r2SCAN+rVV10 predicts that Ba3Ir4Sb4(110) surface (#217) has a γ_surf of 0.7 J/m^2.